With r2SCAN, we obtain for an O atom (bonded to 1 In and 2 Ga; 3.32 Å from the defect) at interstitial H (charge +1; as a hydroxyl; nearest metals Zn at 2.4 Å, Ga at 2.5 Å, Ga at 2.5 Å, In at 2.7 Å and In at 2.8 Å) in a-In–Ga–Zn–O with cation ratio In:Ga:Zn = 1:4:1 (remark: not checked against measurements; a learned potential made the glass; without the cell's charged background, about 0.2 eV higher per unit of positive charge; with the core hole its sign may differ) an initial-state O 1s core-level binding energy shift relative to the O average in the defect-free film of -0.28 eV and an initial-state O 1s core-level binding energy shift relative to the same atom in the defect-free structure of 0.37 eV.
Calculations on an O atom (neighbours Ga at 1.85 Å (which has 5 O), Ga at 1.89 Å (5 O), Zn at 2.18 Å (4 O); 2.87 Å from the defect) at an O vacancy holding one H (charge -1; as H on metal; the missing O was bonded to 1 In, 1 Ga and 1 Zn; nearest metals In at 1.8 Å, Zn at 2.1 Å, Ga at 2.3 Å, In at 3.2 Å and In at 3.3 Å) in a-In–Ga–Zn–O with cation ratio In:Ga:Zn = 2:3:1 with r2SCAN (remark: not checked against measurements; a learned potential made the glass; it may ionize in a larger cell; metals trap two of the electrons, and in HSE06 such forms are almost never as stable as charge +1; includes a lasting rearrangement of the glass; without the cell's charged background, about 0.2 eV higher per unit of positive charge; with the core hole its sign may differ) yield an initial-state O 1s core-level binding energy shift relative to the O average in the defect-free film of -0.10 eV and an initial-state O 1s core-level binding energy shift relative to the same atom in the defect-free structure of -0.77 eV.